Calculated properties

K2Li4AsSb [Pmm2], Te substituting for Sb, 1 in 4 by r2SCAN → unit-cell parameter a 4.591 Å, b 6.809 Å, c lattice constant 6.662 Å, mean dopant-site bond length (CN = 6) 2.824 Å, volume change per atom 2.272 %
tetragonal intermetallic Ca4MgAg [P4/mmm] by r2SCAN → unit-cell parameter a 3.790 Å, c lattice constant 13.77 Å
triclinic Hg3P2Cl2 [P-1] by HSE06+D3 → unit-cell parameter a 4.331 Å, b 5.776 Å, c lattice constant 8.278 Å, volumetric mass density 6.294 g cm⁻³, mean nearest-neighbour distance 2.354 Å, average distance from P to its 3 nearest neighbors 2.352 Å
rhombohedral La8P3NS3 [R-3m] by r2SCAN → unit-cell parameter a 8.375 Å, c lattice constant 20.30 Å, volumetric mass density 5.309 g cm⁻³, mean nearest-neighbour distance 2.834 Å, average distance from P to its 6 nearest neighbors 2.941 Å
hexagonal titanium rhodium germanide TiRhGe [P6_3/mmc] by r2SCAN → unit-cell parameter a 4.329 Å, c lattice constant 5.404 Å, volumetric mass density 8.459 g cm⁻³, mean nearest-neighbour distance 2.567 Å, minimum interatomic distance 2.499 Å
Sc2CrMnCSi2 [Cm] by PBEsol → unit-cell parameter a 10.20 Å, b 3.489 Å, c lattice constant 6.585 Å, volumetric mass density 4.583 g cm⁻³, mean nearest-neighbour distance 2.118 Å, average nearest-neighbor distance for manganese atoms 1.819 Å
tetragonal intermetallic TiPt6Sn [P4/mmm], In dopant on a Sn site, 1 of 4 replaced by r2SCAN → unit-cell parameter a 3.967 Å, c lattice constant 7.967 Å, mean dopant-site bond length (CN = 12) 2.860 Å, volume change per atom -0.185 %
Bi2O2Te [I4/mmm], Fe substituting for Bi, 1 in 10 by PBEsol → unit-cell parameter a 3.929 Å, c lattice constant 12.68 Å, mean dopant-site bond length (CN = 4) 1.995 Å, volume change per atom -1.474 %